{"compound": "ScHgB (scandium mercury boride)", "space_group": "R3̄m", "method": "r2SCAN", "crystallographic density Dx [g/cm^3]": 8.85, "E_hull (compound itself excluded from the hull) [meV/atom]": 68, "atomization energy per atom [eV per atom]": 4.12, "DOS at the Fermi level [per eV per atom]": 0.72}
{"compound": "BaCN₂ (barium carbodiimide)", "space_group": "C2/m", "method": "r²SCAN+rVV10", "crystallographic density Dx [g/cm^3]": 3.69, "atomization energy per atom [eV per atom]": 5.83, "measured": "BaCN2 (orthorhombic, Pn21a or Pnma): density = 3.11 g/cm³ (single crystal, X-ray density, X-ray diffraction)"}
{"compound": "BiBr₂ClSSe₃W₂", "space_group": "P1", "method": "r2SCAN", "crystallographic density Dx [g/cm^3]": 6.51, "E_hull (compound itself excluded from the hull) [meV/atom]": 30, "atomization energy per atom [eV per atom]": 4.03}
{"compound": "Hf₂FeH₂ (hafnium iron hydride)", "space_group": "I4/mmm", "method": "r2SCAN", "net spin moment [μB per atom]": 0.00}
{"compound": "pyrite-type SnO2", "space_group": "Pa-3", "method": "r2SCAN", "calculated band-gap energy [eV]": 1.59, "measured": "SnO2 (rutile, P42/mnm): band gap = 3.59 eV (direct forbidden)"}
{"compound": "Bi₄In₂S₉ (bismuth indium sulfide)", "space_group": "P3̄c1", "system": "(0001) facet", "method": "r²SCAN+rVV10", "surface formation energy [J/m²]": 0.37}
{"compound": "CuNi₂O₁₂Sr₂V₃", "space_group": "C2/c", "system": "(100) facet, on: cation", "method": "r²SCAN+U", "adsorption energy E_ads of CO on a surface metal or metalloid cation [eV]": -1.17}
{"compound": "Ba₂PdSi (barium palladium silicide)", "space_group": "R3m", "method": "r2SCAN", "net spin moment [μB per atom]": 0.00}